DFT results

* PdGa2O3 [Cm]: r²SCAN (remark: the magnetic order is undecided) magnetization M 0.02 μB per atom
* BeCN2 [Pbcm]: r²SCAN bulk modulus B 111 GPa